DFT results

tetragonal SnZrSrPbO6 in #123
functional: GGA-PBE
ΔH_f: -2.25 eV per atom

tetragonal NbScCa2O6 in #123
functional: BLYP
ΔH_f: -3.24 eV per atom

Ta2VC3 in P-3m1
functional: MS2
remark: doubtful: it includes the strain energy of another functional's geometry
ΔH_f: -0.50 eV per atom

stannite-type CZGeS
functional: PET-OMAD-S (machine-learned potential)
ΔH_f: -0.49 eV per atom

BiSb3Se3Te3, nanosheet
functional: WC
remark: doubtful: it includes the strain energy of another functional's geometry
ΔH_f: -0.17 eV per atom

hexagonal V3Ta2Ge in #194
functional: GGA-PBE
ΔH_f: -0.25 eV per atom

orthorhombic NiPdW2 in #47
functional: GGA-PBEsol
ΔH_f: 0.08 eV per atom

WFeCo2P2 in Pmc21
functional: vdW-DF
remark: doubtful: it includes the strain energy of another functional's geometry
ΔH_f: -0.29 eV per atom